First-principles data

## cubic Co-In compound Co7In (Fm-3m, #225), constrained to the Rh7In lattice
PBEsol+SOC results
net spin moment: 1.46 Bohr magnetons per atom

## cubic Hf-Fe-Au compound HfFe4Au (F-43m, #216)
r2SCAN+rVV10 results
net spin moment: 1.54 Bohr magnetons per atom